Computed values

TiTaSi4 (F222), (110) facet, 6.2-Å-thick slab by PBEsol -> density of states within about 0.2 eV of the Fermi level 0.680 states/eV per atom
CaFe2PAs (I4mm), (100) facet, 3.8-Å-thick slab by PBE (remark: doubtful) -> density of states within about 0.2 eV of the Fermi level 1.297 states/eV per atom
ZrTaC2 (P4/mmm), (110) surface, 9.2 Å film by LDA -> density of states within about 0.2 eV of the Fermi level 0.232 states/eV per atom
NdB6 (Pm-3m), (110) surface, 8.7 Å film by PBEsol -> density of states within about 0.2 eV of the Fermi level 0.927 states/eV per atom, spin polarisation near the Fermi level 70.08 %, largest spin moment on one atom 3.282 μB
fcc copper, (111) facet, 16.8-Å-thick slab by LDA -> density of states within about 0.2 eV of the Fermi level 0.323 states/eV per atom
CrFeSeTe (P3m1), (11-20) facet, 5.8-Å-thick slab by PBEsol -> density of states within about 0.2 eV of the Fermi level 0.724 states/eV per atom, spin polarisation near the Fermi level -31.32 %, largest spin moment on one atom 2.688 μB
L10 titanium aluminide, (101) facet, 4.6-Å-thick slab by PBEsol -> density of states within about 0.2 eV of the Fermi level 1.591 states/eV per atom
IrCu2Al3 (Cmmm) by PBEsol -> density of states within about 0.2 eV of the Fermi level 0.249 states/eV per atom
RhCo2 (Immm), (001) facet, 7.7-Å-thick slab by PBEsol (remark: doubtful) -> density of states within about 0.2 eV of the Fermi level 1.338 states/eV per atom, spin polarisation near the Fermi level -38.12 %
fcc gold, (111) facet, 9.6-Å-thick slab by WC -> density of states within about 0.2 eV of the Fermi level 0.318 states/eV per atom
NbCd3 (Pm-3m) by PBEsol -> density of states within about 0.2 eV of the Fermi level 0.416 states/eV per atom, mean Fermi velocity 4.822 10⁵ m/s
ZrTiSn2Se8 (P2/m), nanosheet, 1-layer by PBE+D3(BJ) -> density of states within about 0.2 eV of the Fermi level 0.222 states/eV per atom
VMoN2 (P-3m1), (10-10) surface, 7.2 Å film by LDA -> density of states within about 0.2 eV of the Fermi level 0.653 states/eV per atom
ZrCuSiAs (P4/nmm) by r2SCAN -> density of states within about 0.2 eV of the Fermi level 0.157 states/eV per atom
HfTa2Ge2Si4, (001) thin film, around 13 Å in thickness, indices relative to the ordered structure's axes by rSCAN -> density of states within about 0.2 eV of the Fermi level 0.433 states/eV per atom
inverse Heusler Mn2RuSi, (110) facet, 4.1-Å-thick slab by PBEsol -> density of states within about 0.2 eV of the Fermi level 0.794 states/eV per atom, spin polarisation near the Fermi level -19.03 %, largest spin moment on one atom 3.764 μB
TiGeSb (P4/nmm) by PBEsol -> density of states within about 0.2 eV of the Fermi level 0.438 states/eV per atom
ZnSiPAs (R3m) by PBEsol -> density of states within about 0.2 eV of the Fermi level 0.281 states/eV per atom, mean Fermi velocity 4.434 10⁵ m/s
SrGaAl (P-6m2), (11-20) facet, 4.4-Å-thick slab by LDA -> density of states within about 0.2 eV of the Fermi level 0.571 states/eV per atom
ScNbInC (P6_3mc), (10-10) facet, 11.3-Å-thick slab by PBEsol -> density of states within about 0.2 eV of the Fermi level 0.614 states/eV per atom
Bi3Se4 (R-3m), nanosheet, 1-layer by PBE+D3 -> density of states within about 0.2 eV of the Fermi level 0.327 states/eV per atom
W2Mo (Cmmm), (100) surface, 9.0 Å film by r2SCAN (remark: doubtful) -> density of states within about 0.2 eV of the Fermi level 0.787 states/eV per atom
Ni2GaAs (Pmn2_1), (100) facet, 6.9-Å-thick slab by LDA -> density of states within about 0.2 eV of the Fermi level 0.540 states/eV per atom
ScIn3, (111) thin film, roughly 13 angstroms thick by PBE -> density of states within about 0.2 eV of the Fermi level 0.547 states/eV per atom
AuCu (Pmmn) by PBE -> density of states within about 0.2 eV of the Fermi level 0.272 states/eV per atom, mean Fermi velocity 10.46 10⁵ m/s
CaC2-type lanthanum dicarbide, (001) facet, 9.8-Å-thick slab by PBEsol -> density of states within about 0.2 eV of the Fermi level 0.385 states/eV per atom
Ba2Ag2CS (P-6m2) by LDA -> density of states within about 0.2 eV of the Fermi level 0.121 states/eV per atom
2H-vanadium disulfide, nanosheet, layer count 2 by LDA -> density of states within about 0.2 eV of the Fermi level 0.638 states/eV per atom, spin polarisation near the Fermi level -15.41 %, largest spin moment on one atom 0.762 μB
V2Mn (P-3m1), (0001) surface, 13.0 Å film by LDA (remark: doubtful) -> density of states within about 0.2 eV of the Fermi level 0.982 states/eV per atom
AuLiGa (F-43m), (110) facet, 14.9-Å-thick slab by PBEsol -> density of states within about 0.2 eV of the Fermi level 0.425 states/eV per atom
WMo2CrN4 (P-3m1), (11-20) surface, 7.0 Å film by PBE (remark: doubtful) -> density of states within about 0.2 eV of the Fermi level 0.654 states/eV per atom
WMoSi4 (C2/m), (100) facet, 3.9-Å-thick slab by PBE -> density of states within about 0.2 eV of the Fermi level 1.110 states/eV per atom